{"formula": "the reaction SiH3CH3* → CH3* + SiH3* on Si-terminated TaSi2(10-12) precovered with 7.9 CH3 per nm²", "case": "1.53 nm² cell", "xc": "RPBE//rev-vdW-DF2", "remark": "the layer has a lower arrangement that the search missed; the barrier may be too high, as the path starts above the reactants' lowest state; the surface itself rearranges; counts from the reactant's rearranged layer; the top may be too high, as its layer is in a higher form than the reactant's; further bonds break past the saddle", "E_TS − E(gas-phase reactant) [eV]": 3.26}
{"formula": "splitting of surface-bound Si₂H₆ into 2 surface-bound SiH₃ fragments on molybdenum(110) with a pre-existing chlorine coverage of 8.9 atoms per nm²", "case": "cell cross-section 1.12 nm^2", "xc": "rev-vdW-DF2", "remark": "this method missed its lab check on clean surfaces' barriers; the layer rearranges into a higher form than its reference, and a lower one may exist; any barrier to entering the layer is left out; only an estimate, as no saddle converged", "E_TS − E(gas-phase reactant) [eV]": 1.02}
{"formula": "reaction Ru(CH2CHCHCH2)(PhEt)* → Ru(PhEt)* + CH2CHCHCH2* on Ru(0001) precovered with 7.5 CO per nm²", "case": "1.59 nm² cell, PhEt: ethylbenzene", "xc": "RPBE//rev-vdW-DF2", "remark": "a lower path may have been missed; only an estimate, as no saddle converged", "E_TS − E(gas-phase reactant) [eV]": 3.43}
{"formula": "step HCOOH* → HCO* + OH* on the (111) surface of iridium precovered with 1.9 (Cp) per nm²", "case": "cell cross-section 1.61 nm^2", "xc": "rev-vdW-DF2", "remark": "this method missed its lab check on clean surfaces' barriers; the layer has a lower arrangement that the search missed; any barrier to entering the layer is left out", "E_TS − E(gas-phase reactant) [eV]": -0.31}
{"formula": "the reaction HCOOH* → CHOH* + O* on Rh(111) precovered with 1.9 (Cp) per nm²", "case": "1.57 nm² cell", "xc": "RPBE//rev-vdW-DF2", "remark": "any barrier to entering the layer is left out", "E_TS − E(gas-phase reactant) [eV]": 1.27}
{"formula": "reaction Si₂Cl₆* → 2 SiCl₃* on Si-terminated Mo₃Si(110) precovered with 17.7 Mo per nm²", "case": "cell cross-section 1.35 nm^2", "xc": "rev-vdW-DF2", "remark": "this method missed its lab check on clean surfaces' barriers; only an estimate, as no saddle converged; a reactant or product has no intact minimum", "E_TS − E(gas-phase reactant) [eV]": -1.43}
{"formula": "reaction AlH3(N(CH3)3)* → AlH3* + N(CH3)3* on Al/Ni-terminated NiAl(110) precovered with 2.4 dmap per nm²", "case": "1.64 nm² cell, dmap: 1-dimethylamino-2-propoxide", "xc": "r2SCAN+rVV10//rev-vdW-DF2", "remark": "the same calculation in rev-vdW-DF2 missed its lab check on clean surfaces' barriers; the layer has a lower arrangement that the search missed; the barrier may be far too high, as the path may not begin at the reactant's lowest pose; any barrier to entering the layer is left out", "E_TS − E(gas-phase reactant) [eV]": -1.31}
{"formula": "the reaction SiI3N(CH3)2* → SiI2N(CH3)2* + I* on Si-terminated HfSi(210) (axes b < c < a)", "xc": "rev-vdW-DF2", "remark": "this method missed its lab check; it probably has a faster way to split; further bonds break past the saddle", "E_TS − E(gas-phase reactant) [eV]": -2.39}
{"formula": "the reaction HF* → F* + H* on Si-terminated IrSi(011) (axes b < a < c) precovered with 10.2 F per nm²", "case": "1.57 nm² cell", "xc": "RPBE//rev-vdW-DF2", "remark": "the layer has a lower arrangement that the search missed; the surface itself rearranges; counts from the reactant's rearranged layer; the search may have missed a lower arrangement of the layer; may include a further rebuilding of the surface", "E_TS − E(gas-phase reactant) [eV]": 1.06, "transition-state energy relative to that on the clean surface, both referenced to the gas phase [eV]": 0.90}
{"formula": "the reaction Ti(N(CH3)2)3(Cp)* → Ti(cyclo[CCHCHCHCH])(N(CH3)2)3* + H* on Si-terminated C54-TiSi2(111) precovered with 13.2 H per nm²", "case": "1.82 nm² cell", "xc": "optB88-vdW//rev-vdW-DF2", "remark": "the same calculation in rev-vdW-DF2 missed its lab check on clean surfaces' barriers; the layer has a lower arrangement that the search missed; the surface itself rearranges; counts from the reactant's rearranged layer; the top may be too high, as its layer is in a higher form than the reactant's; the search may have missed a lower arrangement of the layer; may include a further rebuilding of the surface", "E_TS − E(gas-phase reactant) [eV]": 0.38}
{"formula": "reaction Ni(CH2CHCH2)(Cp)* → Ni(Cp)* + CH2CHCH2* on Ni/Si-terminated NiSi(111) precovered with 2.6 H per nm²", "case": "cell cross-section 1.16 nm^2", "xc": "RPBE//rev-vdW-DF2", "remark": "the barrier may be too high, as the path starts above the reactants' lowest state; the layer rearranges into a higher form than its reference, and a lower one may exist", "E_TS − E(gas-phase reactant) [eV]": 1.08, "transition-state energy relative to that on the clean surface, both referenced to the gas phase [eV]": 1.22}
{"formula": "RhCl(CO)₂* → RhCl(CO)* + CO* on the Al/Rh-terminated RhAl(110) surface with 15.8 preadsorbed Al atoms/nm²", "case": "cell cross-section 1.01 nm^2", "xc": "r2SCAN+rVV10//rev-vdW-DF2", "remark": "the same calculation in rev-vdW-DF2 missed its lab check on clean surfaces' barriers; the barrier may be far too high, as the path may not begin at the reactant's lowest pose; the saddle has no imaginary mode on a rigid slab; the surface itself rearranges", "E_TS − E(gas-phase reactant) [eV]": -3.54}
{"formula": "the reaction SiH3N(CH3)2* → SiH2N(CH3)2* + H* on Si-terminated PtSi(011) (axes b < a < c) precovered with 3.8 N(CH3)2 per nm²", "case": "1.58 nm² cell", "xc": "optB88-vdW//rev-vdW-DF2", "remark": "the same calculation in rev-vdW-DF2 missed its lab check on clean surfaces' barriers; any barrier to entering the layer is left out", "E_TS − E(gas-phase reactant) [eV]": -0.12}
{"formula": "SiH₃N(CH₃)₂* scission to SiH₂N(CH₃)₂* + H* on Si-terminated RhSi (011) (MnP structure type, axis convention b < a < c) precovered by 10.1 F nm⁻²", "case": "cell cross-section 1.58 nm^2", "xc": "RPBE//rev-vdW-DF2", "remark": "the layer has a lower arrangement that the search missed; the surface itself rearranges; counts from the reactant's rearranged layer; may include a further rebuilding of the surface; any barrier to entering the layer is left out", "E_TS − E(gas-phase reactant) [eV]": 0.35}
{"formula": "reaction SiH3CH3* → CH3* + SiH3* on Ru/Si-terminated CsCl-type RuSi(110) precovered with 7.2 Cl per nm²", "case": "cell cross-section 0.97 nm^2", "xc": "rev-vdW-DF2", "remark": "this method missed its lab check on clean surfaces' barriers; the barrier may be too high, as the path starts above the reactants' lowest state; the surface itself rearranges; the layer rearranges into a higher form than its reference, and a lower one may exist", "E_TS − E(gas-phase reactant) [eV]": 0.51, "transition-state energy relative to that on the clean surface, both referenced to the gas phase [eV]": 0.77}
{"formula": "the reaction Al(N(CH3)2)3* → Al(N(CH3)2)2* + N(CH3)2* on Al-terminated θ-CuAl2(001) precovered with 3.8 N(CH3)2 per nm²", "case": "1.83 nm² cell", "xc": "RPBE//rev-vdW-DF2", "remark": "the surface itself rearranges; the layer rearranges into a higher form than its reference, and a lower one may exist", "E_TS − E(gas-phase reactant) [eV]": 3.46, "transition-state energy relative to that on the clean surface, both referenced to the gas phase [eV]": 3.94}